Calculated properties

The point defect Au_Ga in zinc-blende GaP (charge +1, spin 3/2, about Td symmetry, nucleus: Ga with 4 P at 2.36 Å, 6.67 Å from the atom with the most spin, mean of 12 alike) was studied in r²SCAN on HSE06 geometries (remark: the ground state is unsure), where its spin-up minus spin-down electron count in the atom's Voronoi cell equals -0.001 electrons.